| crystal | symmetry | case | theory | result | experiment |
|---|---|---|---|---|---|
| rhombohedral Ca$_3$CrO$_6$ | R3 | - | PBEsol | photon energy at which the absorption coefficient reaches 10 μm⁻¹ 1.230 eV; reflectance R at λ = 589 nm 36.24 %; n(589 nm) 2.281; optical extinction coefficient at a wavelength of 589 nm 1.883; n(193 nm) 2.684; optical extinction coefficient at a wavelength of 193 nm 0.650 | - |
| monoclinic ordered GaSb$_{0.6}$As$_{0.4}$ | C2 | - | HSE06 | photon energy at which the absorption coefficient reaches 10 μm⁻¹ 2.106 eV; reflectance R at λ = 589 nm 41.30 %; n(589 nm) 4.547; optical extinction coefficient at a wavelength of 589 nm 0.464; n(193 nm) 1.120; optical extinction coefficient at a wavelength of 193 nm 2.756 | - |
| hexagonal tin disulfide | P$\bar{6}$m2 | - | rev-vdW-DF2 | photon energy at which the absorption coefficient reaches 10 μm⁻¹ 2.144 eV; reflectance R at λ = 589 nm 29.92 %; n(589 nm) 3.356; optical extinction coefficient at a wavelength of 589 nm 0.428; n(193 nm) 1.779; optical extinction coefficient at a wavelength of 193 nm 2.781 | SnS2 (CdI2 type, P-3m1): refractive index 2.72 (single crystal, at 2100 nm, in the basal plane, 300 K, reflectivity) |
| tetragonal CBrN | I4mm | at 2 GPa | rev-vdW-DF2 | photon energy at which the absorption coefficient reaches 10 μm⁻¹ 5.528 eV; reflectance R at λ = 589 nm 9.573 %; n(589 nm) 1.896; optical extinction coefficient at a wavelength of 589 nm 0.000; n(193 nm) 1.839; optical extinction coefficient at a wavelength of 193 nm 1.347 | - |
| CaLa2TiO6 | R-3 | on the lattice of CaLa2ZrO6 | DD-r2SCANH | photon energy at which the absorption coefficient reaches 10 μm⁻¹ 5.623 eV; reflectance R at λ = 589 nm 11.61 %; n(589 nm) 2.034; optical extinction coefficient at a wavelength of 589 nm 0.000; n(193 nm) 2.599; optical extinction coefficient at a wavelength of 193 nm 0.713 | - |
| Ca5Bi2O2 | P4/mmm | +1.2% biaxial strain in the (001) plane | PBEsol | photon energy at which the absorption coefficient reaches 10 μm⁻¹ 1.503 eV; reflectance R at λ = 589 nm 33.35 %; n(589 nm) 3.358; optical extinction coefficient at a wavelength of 589 nm 1.077; n(193 nm) 1.000; optical extinction coefficient at a wavelength of 193 nm 1.654 | - |
| trigonal MgAl$_2$SnO$_6$ | P$\bar{3}$m1 | at 1.5 GPa | r2SCANh | photon energy at which the absorption coefficient reaches 10 μm⁻¹ 6.298 eV; reflectance R at λ = 589 nm 7.715 %; n(589 nm) 1.768; optical extinction coefficient at a wavelength of 589 nm 0.042; n(193 nm) 1.966; optical extinction coefficient at a wavelength of 193 nm 0.172 | - |
| anatase TiO2 | I41/amd | - | HSE06 | photon energy at which the absorption coefficient reaches 10 μm⁻¹ 4.218 eV; n(589 nm) 2.265; optical extinction coefficient at a wavelength of 589 nm 0.000; n(193 nm) 2.243 | refractive index 2.5 (anatase, visible light, approximate average value) |
| HfZrO6 | Pm | - | rev-vdW-DF2 | photon energy at which the absorption coefficient reaches 10 μm⁻¹ 5.436 eV; reflectance R at λ = 589 nm 13.83 %; n(589 nm) 2.184; optical extinction coefficient at a wavelength of 589 nm 0.000; n(193 nm) 3.022; optical extinction coefficient at a wavelength of 193 nm 0.699 | - |
| monoclinic gold(III) chloride | P2$_1$/c | - | OFR2 | photon energy at which the absorption coefficient reaches 10 μm⁻¹ 1.696 eV; reflectance R at λ = 589 nm 27.91 %; n(589 nm) 2.407; optical extinction coefficient at a wavelength of 589 nm 1.323; n(193 nm) 1.791; optical extinction coefficient at a wavelength of 193 nm 0.315 | - |
| tetragonal SrZnF$_4$ | I4$_1$/a | - | PBEsol | photon energy at which the absorption coefficient reaches 10 μm⁻¹ 6.183 eV; reflectance R at λ = 589 nm 4.596 %; n(589 nm) 1.546; optical extinction coefficient at a wavelength of 589 nm 0.000; n(193 nm) 1.733; optical extinction coefficient at a wavelength of 193 nm 0.177 | refractive index 1.455 (at 589 nm, mean index of uniaxial crystal) |
| monoclinic Sc$_2$In$_2$P$_3$F$_3$ | C2 | - | PBEsol0 | photon energy at which the absorption coefficient reaches 10 μm⁻¹ 2.742 eV; reflectance R at λ = 589 nm 26.01 %; n(589 nm) 3.074; optical extinction coefficient at a wavelength of 589 nm 0.141; n(193 nm) 1.569; optical extinction coefficient at a wavelength of 193 nm 1.829 | - |
| tetragonal Ba$_5$Bi$_2$OSe | P4/mmm | - | TPSSh | photon energy at which the absorption coefficient reaches 10 μm⁻¹ 1.845 eV; reflectance R at λ = 589 nm 31.13 %; n(589 nm) 3.277; optical extinction coefficient at a wavelength of 589 nm 0.859; n(193 nm) 1.473; optical extinction coefficient at a wavelength of 193 nm 1.716 | - |
| LuScCu2O2Se2 | P4mm | -4.5% uniaxial strain along [110] | mBJ | photon energy at which the absorption coefficient reaches 10 μm⁻¹ 2.529 eV; reflectance R at λ = 589 nm 25.54 %; n(589 nm) 3.043; optical extinction coefficient at a wavelength of 589 nm 0.001; n(193 nm) 2.626; optical extinction coefficient at a wavelength of 193 nm 1.830 | - |
| orthorhombic PbGe$_2$Si$_5$ | Pmm2 | - | r2SCAN | photon energy at which the absorption coefficient reaches 10 μm⁻¹ 1.811 eV; reflectance R at λ = 589 nm 43.18 %; n(193 nm) 0.886; optical extinction coefficient at a wavelength of 193 nm 2.654 | - |
| tetragonal BeCu$_2$GeS$_4$ | I$\bar{4}$ | -1.5% biaxial strain in the (001) plane | rev-vdW-DF2 | photon energy at which the absorption coefficient reaches 10 μm⁻¹ 1.639 eV; reflectance R at λ = 589 nm 27.76 %; n(589 nm) 2.760; optical extinction coefficient at a wavelength of 589 nm 1.070; n(193 nm) 2.573; optical extinction coefficient at a wavelength of 193 nm 1.649 | - |
| thortveitite-type magnesium pyroarsenate | - | - | DD-r2SCANH | photon energy at which the absorption coefficient reaches 10 μm⁻¹ 8.175 eV; reflectance R at λ = 589 nm 5.613 %; n(589 nm) 1.621; optical extinction coefficient at a wavelength of 589 nm 0.000; n(193 nm) 1.769; optical extinction coefficient at a wavelength of 193 nm 0.000 | - |
| orthorhombic LaLuTa$_2$N$_4$O$_2$ | Fmm2 | - | PBEsol | photon energy at which the absorption coefficient reaches 10 μm⁻¹ 1.643 eV; reflectance R at λ = 589 nm 35.23 %; n(589 nm) 3.688; optical extinction coefficient at a wavelength of 589 nm 0.893; n(193 nm) 2.251; optical extinction coefficient at a wavelength of 193 nm 1.393 | - |
| rhombohedral Lu$_4$Si$_3$GeO$_{14}$ | R$\bar{3}$m | - | r2SCAN | photon energy at which the absorption coefficient reaches 10 μm⁻¹ 6.256 eV; reflectance R at λ = 589 nm 11.00 %; n(589 nm) 1.993; optical extinction coefficient at a wavelength of 589 nm 0.000; n(193 nm) 2.633; optical extinction coefficient at a wavelength of 193 nm 0.236 | - |
| Al2F3 | C2/m | on the lattice of In2F3 | r2SCAN | photon energy at which the absorption coefficient reaches 10 μm⁻¹ 1.120 eV; reflectance R at λ = 589 nm 10.05 %; n(589 nm) 1.241; optical extinction coefficient at a wavelength of 589 nm 0.705; n(193 nm) 1.367; optical extinction coefficient at a wavelength of 193 nm 1.085 | - |
| monoclinic Mg$_2$Ge$_3$ZnO$_6$ | Pm | - | TPSSh | photon energy at which the absorption coefficient reaches 10 μm⁻¹ 2.681 eV; reflectance R at λ = 589 nm 16.69 %; n(589 nm) 2.381; optical extinction coefficient at a wavelength of 589 nm 0.000; n(193 nm) 2.362; optical extinction coefficient at a wavelength of 193 nm 0.918 | - |
| LaLu2TaO7 | Cmcm | +1.5% biaxial strain in the (001) plane | PBEsol | photon energy at which the absorption coefficient reaches 10 μm⁻¹ 4.170 eV; reflectance R at λ = 589 nm 15.86 %; n(589 nm) 2.324; optical extinction coefficient at a wavelength of 589 nm 0.000; n(193 nm) 2.223; optical extinction coefficient at a wavelength of 193 nm 0.962 | - |
| trigonal Mg$_2$SiSe$_4$ | P$\bar{3}$m1 | - | r2SCAN | photon energy at which the absorption coefficient reaches 10 μm⁻¹ 3.663 eV; reflectance R at λ = 589 nm 20.14 %; n(589 nm) 2.626; optical extinction coefficient at a wavelength of 589 nm 0.063; n(193 nm) 2.737; optical extinction coefficient at a wavelength of 193 nm 1.607 | - |
| monoclinic Ba$_2$BiTaO$_6$ | - | +1.5% uniaxial strain along [001] | PBEsol | photon energy at which the absorption coefficient reaches 10 μm⁻¹ 3.219 eV; reflectance R at λ = 589 nm 20.11 %; n(589 nm) 2.626; optical extinction coefficient at a wavelength of 589 nm 0.001; n(193 nm) 1.776; optical extinction coefficient at a wavelength of 193 nm 1.346 | - |
| α-TeO2 | P41212 | - | SCAN+rVV10 | photon energy at which the absorption coefficient reaches 10 μm⁻¹ 3.560 eV; reflectance R at λ = 589 nm 18.55 %; n(589 nm) 2.513; optical extinction coefficient at a wavelength of 589 nm 0.000; n(193 nm) 1.930; optical extinction coefficient at a wavelength of 193 nm 1.482 | refractive index 2.325 (mean index) |
| orthorhombic BaInCuS$_3$ | Cmcm | - | WC | photon energy at which the absorption coefficient reaches 10 μm⁻¹ 1.657 eV; reflectance R at λ = 589 nm 24.99 %; n(589 nm) 2.902; optical extinction coefficient at a wavelength of 589 nm 0.498; n(193 nm) 2.005; optical extinction coefficient at a wavelength of 193 nm 2.096 | - |
| Mg2SnSiAs4 | I-4 | +2% biaxial strain in the (100) plane | PBEsol | photon energy at which the absorption coefficient reaches 10 μm⁻¹ 1.712 eV; reflectance R at λ = 589 nm 42.34 %; n(589 nm) 4.045; optical extinction coefficient at a wavelength of 589 nm 1.615; n(193 nm) 1.162; optical extinction coefficient at a wavelength of 193 nm 2.408 | - |
| tetragonal In$_4$Al$_2$Sb$_3$As$_3$ | P$\bar{4}$m2 | +2.4% biaxial strain in the (001) plane, other dimensions held | HSE06 | photon energy at which the absorption coefficient reaches 10 μm⁻¹ 1.753 eV; reflectance R at λ = 589 nm 37.82 %; n(589 nm) 3.918; n(193 nm) 0.929; optical extinction coefficient at a wavelength of 193 nm 2.296 | - |
| Rb2KCu3Bi2 | R-3m | on the lattice of Rb2KCu3Sb2 | HSE06 | photon energy at which the absorption coefficient reaches 10 μm⁻¹ 2.379 eV; reflectance R at λ = 589 nm 30.47 %; n(589 nm) 3.462; optical extinction coefficient at a wavelength of 589 nm 0.068; n(193 nm) 1.090; optical extinction coefficient at a wavelength of 193 nm 1.410 | - |
| MgTe | Fm-3m | - | PBEsol | photon energy at which the absorption coefficient reaches 10 μm⁻¹ 2.455 eV; reflectance R at λ = 589 nm 33.32 %; n(589 nm) 3.730; optical extinction coefficient at a wavelength of 589 nm 0.006; n(193 nm) 1.145; optical extinction coefficient at a wavelength of 193 nm 2.713 | - |
| tetragonal Li$_2$InGaS$_4$ | I$\bar{4}$2m | - | HSE06 | photon energy at which the absorption coefficient reaches 10 μm⁻¹ 4.273 eV; reflectance R at λ = 589 nm 14.74 %; n(589 nm) 2.246; optical extinction coefficient at a wavelength of 589 nm 0.000; n(193 nm) 2.570; optical extinction coefficient at a wavelength of 193 nm 1.097 | - |
| high-pressure clinoenstatite (magnesium metasilicate) | C2/c | +2% biaxial strain in the (100) plane, other dimensions held | PBEsol | photon energy at which the absorption coefficient reaches 10 μm⁻¹ 6.171 eV; reflectance R at λ = 589 nm 7.461 %; n(589 nm) 1.752; optical extinction coefficient at a wavelength of 589 nm 0.000; n(193 nm) 2.032; optical extinction coefficient at a wavelength of 193 nm 0.178 | unstrained MgSiO3 (phase not stated): refractive index 1.65 (at 589 nm) |